Computed values

crystal  space group  system  functional  remark  result  expt.
Na₃Bi (sodium bismuthide)  -  (110)-cut slab, ca. 13 Å thick, outermost sodium exchanged for gold  PBEsol  -  calculated band gap Eg 0.0 eV  -
GaMo₂C MAX phase  -  B substituting for C, (0001) biaxial strain ε∥ = -0.75% (ordered-cell indexing), 25% B  LDA  -  DOS near EF (about ±0.4 eV) 0.563 states/eV per atom  -
SnVO₄  Cmmm, #65  neutral Sn vacancy, 24-atom supercell  LDA  -  total spin magnetic moment of the cell 0.000 μB; largest local magnetic moment (spin contribution) 0.001 μB  -
VZrN₂  P-3m1, #164  Ti substituting for Zr, (0001) biaxial strain ε∥ = -4.5% (ordered-cell indexing), 1 of 9 sublattice sites  r2SCAN  -  substitutional energy -0.8 eV  -
TaP (tantalum phosphide)  P-6m2, #187  -  PBE  -  DOS near EF (about ±0.2 eV) 0.157 states/eV per atom  -
Al₂PAs  R3m, #160  neutral Al vacancy (next to 1 As and 3 P), vs. pure elements, 28 atoms/cell  PBE+D3  doubtful: it includes the strain energy of another functional's geometry  defect formation enthalpy ΔHf 5.0 eV  -
CoBr₂ (cobalt(II) bromide)  -  2D sheet  WC  -  electron affinity 5.7 eV  -
InCl (indium(I) chloride)  -  2D sheet  PBEsol  -  electron affinity 2.6 eV  -
HfTi2C3  P-3m1  (10-10) surface, 10.9 Å film  PBE  -  DOS near EF (about ±0.2 eV) 0.481 states/eV per atom  -
V₂TaC₃  Immm, #71  -  PBE  -  density 8.965 g/cm³; ⟨dNN⟩ 2.108 Å; cell parameter a 3.031 Å; b lattice parameter 4.299 Å; unit-cell parameter c 9.066 Å; average nearest-neighbor distance around Ta (CN = 6) 2.172 Å  -
Sn₃HfO₈  C222, #21  neutral Sn vacancy (site 2 of 2), vs. pure elements, 36 atoms/cell  PET-OMat-S+D3(BJ) (machine-learned potential)  -  defect formation enthalpy ΔHf 11.8 eV  -
GeSiCSn  P3m1  -  PBE+D3(BJ)  doubtful: it includes the strain energy of another functional's geometry  heat of formation 0.4 eV per atom  -
Ag (silver)  R-3m, #166  (10-11)-oriented surface, 12.3 Å thick film  PET-MAD-S 1.6 (machine-learned potential)  -  γ_surf 1.0 J m⁻²  Ag (Fm-3m): mean surface energy = 1.14 J/m²
mixed-valence perovskite AuCsCl₃  -  neutral native Cl interstitial, 30-atom supercell  PBEsol  -  largest displacement of a host atom 2.379 Å  -
ZrHfN₂I₂  R3m, #160  2D sheet, 1-layer-thick film  PET-OMat-S (machine-learned potential)  doubtful: it includes the strain energy of another functional's geometry  heat of formation -1.5 eV per atom  -
Ga₅P₄As  Cm, #8  -  PBE  -  calculated widest band gap in the vicinity of the Fermi level 1.376 eV; calculated E_LUMO − E_HOMO 1.376 eV  GaP0.8As0.2 (alloy, F-43m): band gap = 2.06 eV (polycrystal, indirect, photovoltaic and luminescence)